Within GGA-PBEsol, Al<sub>2</sub>NP in P-6m2 is found to have a reciprocal of the direction-averaged inverse hole effective mass of 1.286 m_e.